Simulation summary

[r2SCAN] orthorhombic scandium tungstate: bulk modulus = 35 GPa
[r2SCAN] Zr3AuAl3Ge2 in P-62m: bulk modulus = 130 GPa
[r2SCAN] zinc metagermanate in C2/c: bulk modulus = 103 GPa
[r2SCAN+U] Ca(VO)2(PO4)2 in Fdd2: bulk modulus = 124 GPa